{"compound": "wurtzite GaN", "space_group": "P63mc", "system": "O on N's site next to a vacancy of Ga, charge +1, spin 3/2, about Cs symmetry", "method": "hybrid DFT (HSE06)", "remark": "a state with opposed spins is lower; the ground state is unsure", "spin population summed over all Ga atoms [electrons]": -0.03, "spin population summed over all N atoms [electrons]": 3.02, "spin population summed over all O atoms [electrons]": 0.01}